{"compound": "Na2NiH5", "space_group": "P4/mmm", "method": "r2SCAN", "PDOS(E_F) of nickel 3d orbitals per eV per atom of Ni": 0.25, "PDOS(E_F) of hydrogen 1s orbitals per eV per atom of H": 0.055}